Computed values

With PBEsol, we obtain for MgSnN2 in Pna21 (remark: doubtful) a low-frequency dielectric constant of 10.4.
Calculations on La2Zn3NiAl2 in P3m1, #156 with r2SCAN yield a mean density of states in a window of roughly ±0.2 eV centred on E_F of 0.611 states/eV per atom.
Calculations on SrCa2F6 in P-31m, #162 with vdW-DF-cx yield an average volume per atom of 16.6 Å^3/atom.
Calculations on Ti3TaAl2C2 in P3m1 with PET-OMat-S (machine-learned potential) yield an average volume per atom of 14.1 Å^3/atom.
With PET-MAD-S 1.6 (machine-learned potential), we obtain for copper trifluoride (CuF3) in P6_322, #182 ((10-10) plane strained biaxially by -3%, remaining dimensions unchanged) a lowest zone-centre optic mode frequency (negative when imaginary) of 175.5 cm^-1.
With PET-OMat-S (machine-learned potential), we obtain for HfSi7 in Fm-3m, #225 a shear modulus (VRH average) of 18.96 GPa, a VRH Young's modulus of 53.42 GPa, a C11 of 110.3 GPa, a C12 of 91.05 GPa, a C44 of 29.75 GPa and a ν (Hill average) of 0.409.
Calculations on ordered Pd3In1.5Ga0.5Tl in Cmmm, #65 with PBEsol yield an average volume per atom of 17.2 Å^3/atom.
With PBEsol, we obtain for ordered HfTa0.5Nb0.5Si0.25Ge0.75 in C2, #5 (remark: doubtful: it relaxed to a cell whose proportions differ from the given one's by over 8%) an average volume per atom of 17.7 Å^3/atom.
Calculations on Rb2H2S in C2/c, #15 (lattice parameters set to K2H2S values) with HSE06 yield a calculated band-gap energy of 4.45 eV.
With HSE06, we obtain for FrRbAg2Te2 in C2/m, #12 an a of 8.394 angstrom, a b lattice parameter of 4.849 angstrom, a cell length c of 11.00 angstrom, a density of 5.779 g/cm³, a mean nearest-neighbor separation of 3.172 angstrom and a mean bond length at the Ag site for 3-fold coordination of 2.799 angstrom.
With r2SCAN, we obtain for SrSe3 in Pc, #7 a lowest zone-centre optic mode frequency (negative when imaginary) of 46.92 cm^-1.
With PET-OMAD-S (machine-learned potential), we obtain for Ru2GeSb in Pmc2_1, #26 a formation enthalpy of -0.15 eV atom⁻¹.
With r2SCAN, we obtain for FeScF6 in R-3, #148 a lowest zone-centre optic mode frequency (negative when imaginary) of 91.74 cm^-1.
With HSE06, we obtain for PdInSn in Cmmm, #65 a mean density of states in a window of roughly ±0.2 eV centred on E_F of 0.401 states/eV per atom.
With r2SCAN, we obtain for Rb2Ag2ThO4 in C2/m, #12 an average volume per atom of 19.5 Å^3/atom.
Calculations on MoInO4 in Cmmm, #65 with PBEsol+DMFT yield a maximum PM-phase persistent d-shell moment of 0.929 μ_B and a maximum equal-time d-shell moment of 1.650 μ_B.